DFT results

Crystal; Case; Method; Remark; Energy of the adsorbed products relative to the separated reactants [eV]; ΔE_rxn (separated reactants → separated products) [eV]
bare amorphous HfO2 substrate; "reaction [C6H6N]* + MoO2Cl2 → Cl* + [C6H6N]MoO2Cl at a full inhibitor layer of aniline (bound by aniline → C6H6N* + H*; 1.7 per nm²), 1.19 nm² supercell"; HSE06-D3(BJ)//r²SCAN+rVV10; "not checked against measurements; one patch of a glass that a learned potential made"; -1.18; -0.19